We ran DFT (r2SCAN) on Pd<sub>2</sub>Ni (I4/mmm, no. 139) (AFM, alternating (110) planes) and found that its magnetic moment is 0.00 μ_B/atom.
We ran HSE12s on Mn<sub>2</sub>RuC<sub>6</sub>As<sub>6</sub> (P-31m, no. 162) (remark: not the ground state) and found that its magnetic moment is 0.00 μ_B/atom.
We ran DFT-PBEsol on Mn<sub>4</sub>Co<sub>2</sub>GaSi (P-4m2, no. 115) (ε<sub>biax</sub> = +2.4% in the (001) plane, all other strains zero) (remark: doubtful) and found that its magnetic moment is 0.62 μ_B/atom.
We ran vdW-DF2 on MnCoPtAl (F-43m, no. 216) (+1% isotropic strain within the (110) plane) and found that its magnetic moment is 1.25 μ_B/atom.
We ran hybrid DFT (HSE06) on BaSrCo<sub>4</sub>O<sub>8</sub> (P-3, no. 147) (ε_[0001] = -1.5%, uniaxial) and found that its magnetic moment is 0.29 μ_B/atom.
When CoNi<sub>4</sub> (I4/mmm, no. 139) is calculated with PBEsol+SOC, the magnetic moment is 0.80 μ_B/atom.
When TiAg<sub>2</sub>Al (P4/mmm, no. 123) is calculated with DFT-PBEsol, the magnetic moment is 0.22 μ_B/atom.
We ran DFT-PBEsol on Fe<sub>6</sub>TlSn (P4/mmm, no. 123) (AFM, alternating (100) planes) and found that its magnetic moment is 0.13 μ_B/atom.
When B20 CrGe (P213) (+1.5% uniaxial strain along [111], other dimensions held) is calculated with DFT (LDA), the magnetic moment is 0.43 μ_B/atom.
We ran PBEsol+SOC on CrGa (Pm-3m, no. 221) and found that its magnetic moment is 0.00 μ_B/atom.
When TaMnGa (I4mm, no. 107) is calculated with DFT-PBEsol, the magnetic moment is 0.22 μ_B/atom.
We ran rSCAN on Rb<sub>2</sub>MnI<sub>4</sub> (I4/mmm, no. 139) (remark: not the ground state) and found that its magnetic moment is 0.71 μ_B/atom.